First-principles data

At the LDA level, CoRhAs$_{2}$ (space group Pmc2$_{1}$, No. 26) (remark: doubtful: it includes the strain energy of another functional's geometry) shows a ΔE relative to P21/m of 2.32 meV/atom.